Calculated properties

compound  case  functional  remark  energy of the transition state relative to the neutral dangling bond alone and HF in the gas [eV]
Si dangling-bond defect of the Si_2O≡Si type near the interface of HfSiO4 on Si(001)  0.6 Å into the Si from interface 2, the lower (001) face of Si against HfSiO4, total charge 0, reaction: Si• + HF → Si-F + H  HISS  one path at one site in one model; the released atom ends up bonded, not free; an end point may not be fully relaxed; more than one step, with one saddle converged; not checked against measurements  1.22